Computed values

Formula  Symmetry  System  Method  Remark  Work function [eV]  experiment
Mo5Si3(110) surface  I4/mcm  outer planes as cut: Mo2/Si/Mo2/Mo2Si2 at depths of 0.0/0.1/1.0/2.4 Å, axes: 9.7 × 9.7 × 4.9 Å  rev-vdW-DF2  not checked against measurements  4.69  -
W(110)-(2×1)-O (θ = 1/2, 3-fold hollow sites)  -  -  PBEsol on r2SCAN+rVV10 geometries  -  5.15  -
Ni2Si  Pnma  (011) surface, outer planes as cut: Si2/Ni2/Ni2/Ni2 at depths of 0.0/0.2/1.0/1.4 Å, axes: 5.0 × 3.7 × 7.0 Å  RPBE//rev-vdW-DF2  not checked against measurements  4.67  Ni2Si (Pnma): work function = 4.9 eV
Ir(401) surface  Fm-3m  non-reconstructed, misoriented from the (100) plane  LDA on rescaled PBEsol geometries  not checked against measurements  5.58  Ir (fcc, Fm-3m): work function = 5.27 eV (298 K)